DFT results

LDA (VWN) run on LaCsS2 (R-3m) finished: calculated minimum direct energy gap = 2.493 eV